{"formula": "baddeleyite-type hafnia", "case": "Se-for-O substitution, on the O site with 3 Hf neighbours at a mean 2.08 Å, net spin 0 μB at charge +2 and 1 μB at charge +1", "xc": "HSE06", "remark": "it has rearranged away from the named sites; one charge is never the lowest (negative U); such values missed their lab check", "relaxation energy (charge +2, from the geometry of charge +1) [eV]": 1.94, "Huang Rhys factor (charge +2, from the geometry of charge +1)": 56, "effective phonon energy (charge +2, along the +2/+1 configuration coordinate) [meV]": 32, "relaxation energy (charge +1, from the geometry of charge +2) [eV]": 2.11, "Huang Rhys factor (charge +1, from the geometry of charge +2)": 89, "effective phonon energy (charge +1, along the +2/+1 configuration coordinate) [meV]": 21}
{"formula": "4H-silicon carbide", "case": "interstitial H next to interstitial H, net spin 1 μB at charge -1 and 0 μB at charge -2", "xc": "HSE06", "remark": "one charge is never the lowest (negative U); the pair isn't bound at some charges; such values missed their lab check", "relaxation energy (charge -1, from the geometry of charge -2) [eV]": 0.60, "Huang Rhys factor (charge -1, from the geometry of charge -2)": 8.7, "effective phonon energy (charge -1, along the -1/-2 configuration coordinate) [meV]": 64, "relaxation energy (charge -2, from the geometry of charge -1) [eV]": 0.77, "Huang Rhys factor (charge -2, from the geometry of charge -1)": 9.9, "effective phonon energy (charge -2, along the -1/-2 configuration coordinate) [meV]": 74}
{"formula": "wurtzite gallium nitride", "case": "Hg-for-Ga substitution, net spin 2 μB at charge +1 and 1 μB at charge 0", "xc": "HISS", "remark": "such values missed their lab check", "relaxation energy (charge +1, from the geometry of charge 0) [eV]": 0.49, "Huang Rhys factor (charge +1, from the geometry of charge 0)": 23, "effective phonon energy (charge +1, along the +1/0 configuration coordinate) [meV]": 16, "relaxation energy (charge 0, from the geometry of charge +1) [eV]": 0.66, "Huang Rhys factor (charge 0, from the geometry of charge +1)": 26, "effective phonon energy (charge 0, along the +1/0 configuration coordinate) [meV]": 21}
{"formula": "beta-silicon nitride", "sg": "P6_3/m", "case": "C-for-N substitution, on the N site with 3 Si neighbours at a mean 1.74 Å, net spin 1 μB at charge 0 and 0 μB at charge -1, in a metastable form at charge 0", "xc": "r²SCAN", "remark": "such values missed their lab check", "relaxation energy (charge 0, from the geometry of charge -1) [eV]": 0.72, "Huang Rhys factor (charge 0, from the geometry of charge -1)": 8.6, "effective phonon energy (charge 0, along the 0/-1 configuration coordinate) [meV]": 73, "relaxation energy (charge -1, from the geometry of charge 0) [eV]": 0.77, "Huang Rhys factor (charge -1, from the geometry of charge 0)": 8.8, "effective phonon energy (charge -1, along the 0/-1 configuration coordinate) [meV]": 79}
{"formula": "diamond cubic silicon", "case": "interstitial H next to C at a substitutional site, net spin 0 μB at charge +1 and 1 μB at charge 0", "xc": "DD-r2SCAN", "remark": "such values missed their lab check", "relaxation energy (charge +1, from the geometry of charge 0) [eV]": 0.10, "Huang Rhys factor (charge +1, from the geometry of charge 0)": 3.4, "effective phonon energy (charge +1, along the +1/0 configuration coordinate) [meV]": 30, "relaxation energy (charge 0, from the geometry of charge +1) [eV]": 0.08, "Huang Rhys factor (charge 0, from the geometry of charge +1)": 3.0, "effective phonon energy (charge 0, along the +1/0 configuration coordinate) [meV]": 27}
{"formula": "alpha-Al2O3", "sg": "R-3c", "case": "P on Al's site, net spin 1 μB at charge +1 and 0 μB at charge 0", "xc": "r²SCAN", "remark": "one charge is never the lowest (negative U); such values missed their lab check", "relaxation energy (charge +1, from the geometry of charge 0) [eV]": 1.63, "Huang Rhys factor (charge +1, from the geometry of charge 0)": 22, "effective phonon energy (charge +1, along the +1/0 configuration coordinate) [meV]": 68, "relaxation energy (charge 0, from the geometry of charge +1) [eV]": 1.81, "Huang Rhys factor (charge 0, from the geometry of charge +1)": 24, "effective phonon energy (charge 0, along the +1/0 configuration coordinate) [meV]": 68}
{"formula": "α-quartz silica", "sg": "P3_221", "case": "interstitial Pt, net spin 0 μB at charge 0 and 1 μB at charge -1", "xc": "r²SCAN", "remark": "one charge is never the lowest (negative U); such values missed their lab check", "relaxation energy (charge 0, from the geometry of charge -1) [eV]": 2.00}
{"formula": "MgO", "sg": "Fm-3m", "case": "S on O's site, net spin 0 μB at charge +4 and 1 μB at charge +3", "xc": "HISS", "remark": "a lower electronic state was found; one charge is never the lowest (negative U); an unsure charge correction; such values missed their lab check", "relaxation energy (charge +4, from the geometry of charge +3) [eV]": 3.83, "relaxation energy (charge +3, from the geometry of charge +4) [eV]": 3.23}
{"formula": "InGaZnO4", "sg": "P2/m", "case": "Sn on Ga's site next to a vacancy of O, with its cations ordered, on the O site with 2 Ga + 2 Zn neighbours at a mean 1.99 Å, net spin 1 μB at charge +2 and 0 μB at charge +1", "xc": "DD-r2SCAN", "remark": "one charge is never the lowest (negative U); the pair isn't bound at some charges; such values missed their lab check", "relaxation energy (charge +2, from the geometry of charge +1) [eV]": 1.07, "Huang Rhys factor (charge +2, from the geometry of charge +1)": 43, "effective phonon energy (charge +2, along the +2/+1 configuration coordinate) [meV]": 21, "relaxation energy (charge +1, from the geometry of charge +2) [eV]": 1.13, "Huang Rhys factor (charge +1, from the geometry of charge +2)": 42, "effective phonon energy (charge +1, along the +2/+1 configuration coordinate) [meV]": 23}